1. H_i in low-density a-InGaZnO$_4$ (ρ = 5.24 g/cm³), averaged over sites: DFT-r2SCAN (remark: a learned potential made the glass; not checked against measurements; the RPA puts such levels lower in energy; some of its traps are shallow in r2SCAN, and may ionise in a larger cell) transition level ε(+1/-1) measured down from the CBM -0.62 eV, energy separation E$_C$ − E$_T$ for the +1/-1 transition, each charge state having made any downhill hop -0.62 eV